Simulation summary

Compound  Method  Remark  Result
gas-phase reaction IrCp(CO)(PH3) → IrCp(PH3) + CO  PBE0-D3(BJ)  not checked against measurements; a species has a lower, rearranged form  bond strength as the dissociation enthalpy at T = 298 K 307.8 kJ/mol; reaction entropy at 298 K and 1 bar 167 J/(mol K)
the gas-phase reaction SeHBr → SeH + Br  ωB97M(2)//PBE0-D3(BJ)  -  bond strength as the dissociation enthalpy at T = 298 K 206.5 kJ/mol
gas-phase reaction SiMe3(NHSiMe3) → SiMe3 + NHSiMe3  r²SCAN-D4//PBE0-D3(BJ)  not checked against measurements  bond strength as the dissociation enthalpy at T = 298 K 450.0 kJ/mol
the gas-phase reaction InMe2Et → InMeEt + Me  ωB97M(2)//PBE0-D3(BJ)  not checked against measurements  bond strength as the dissociation enthalpy at T = 298 K 268.7 kJ/mol